At the HSE level, Si on Zr's site in monoclinic ZrO2 (space group P21/c) (charge +1, spin 1/2, about C1 symmetry, nucleus: Zr with 7 O at 2.08 to 2.19 Å, 2.08 Å from the atom with the most spin) (remark: the isotropic part is numerically unsure by about 3 MHz; the isotropic part lacks core polarization) shows an isotropic ⁹¹Zr hyperfine coupling a of 14.4 MHz.
According to PBEsol on HSE06 geometries, interstitial H in HfZrO4 (space group Pc) (polar orthorhombic phase, Hf and Zr in alternate (001) planes, charge 0, spin 1/2, about C1 symmetry, nucleus: Zr with 7 O at 2.03 to 2.29 Å, 3.55 Å from the atom with the most spin) (remark: hardly checked against measurements for such a metal; this charge is never the stable one; much of the isotropic part may be the PAW potential's error; the isotropic part is numerically unsure by about 3 MHz; the orbital term is left out, and may be large; the isotropic part lacks core polarization) has an isotropic ⁹¹Zr hyperfine coupling a of -9.78 MHz.